NNbTa (space group No. 157), neutral native N interstitial (N_i), 27-atom cell, from the pure elements | MACE-MPA-0 (machine-learned potential) | defect formation energy: -1.63 eV
3C-aluminum nitride (1 1 0), 6.2 Å film | PBEsol | surface energy γ: 2.42 J/m^2
wurtzite HgS (space group P63mc), In substituting for Hg, 1 in 18 | PBE | a: 4.246 Å | c: 6.951 Å | doped-site bond distance d_avg, averaged over the 4 nearest neighbours: 2.532 Å | relative variation of the volume per atom: 0.785 %
CdMgO3Zn (space group No. 156), N substituting for O (N_O) (next to 3 Cd and 1 Mg), 1 in 18 | PBEsol | calculated energy gap between occupied and unoccupied states: 0.000 eV
MoSi2-type CuHf2, Sc substituting for Hf (Sc_Hf), 1 in 18 | PBE | a: 3.177 Å | c: 11.18 Å | doped-site bond distance d_avg, averaged over the 12 nearest neighbours: 3.045 Å | relative variation of the volume per atom: 0.041 %
CGe5Si2 (space group No. 156), neutral Ge-on-C antisite (Ge_C), under -0.5% of biaxial strain in the (0001) plane (on the ordered crystal's own axes), 32-atom cell | LDA | electronic DOS in a window of about ±0.4 eV centered on the Fermi energy: 0.102 states/eV per atom
platinum disulfide (PtS2), 2D form | optB88-vdW | conduction band minimum below the vacuum level: 4.78 eV
Ga2InN3 (space group No. 186), Al substituting for Ga (Al_Ga) (site 2 of 2), 1 in 12 | SevenNet-l3i5+D3(BJ) (machine-learned potential) | ΔE_sub: -1.71 eV
GaInO3 (11-20) (space group No. 161), 7.9 Å film | PBEsol | ionisation energy: 6.95 eV
AlHO2, 2D form | r²SCAN+D4 | ionisation energy: 6.06 eV
TiNiSi2 (space group P4/mmm), Nb substituting for Ti, 1 in 8 | PET-OMat-S (machine-learned potential) | ΔE_sub: 0.64 eV
ZrTiO4 (space group Pmma), (100) surface, 7.8 Å film | LDA+U | ionisation energy: 6.85 eV
Co3Fe (1 1 1) (space group No. 221), 6.0 Å film | PBE | electronic DOS in a window of about ±0.2 eV centered on the Fermi energy: 0.915 states/eV per atom | spin polarization near the Fermi level: -64.83 % | maximum spin magnetic moment on a single atom: 2.677 Bohr magnetons
Br2NbSSe (space group No. 2), 2D form, 1 layer | PET-OMat-S+D3(BJ) (machine-learned potential) | ΔEf: -0.91 eV atom⁻¹
Cd4S2SeTe (space group No. 6) | PBEsol | ΔEf: -0.51 eV atom⁻¹
titanium trialuminide (TiAl3) (space group No. 12), Sc substituting for Ti (Sc_Ti), 1 in 6 | PBEsol | electronic DOS in a window of about ±0.4 eV centered on the Fermi energy: 0.597 states/eV per atom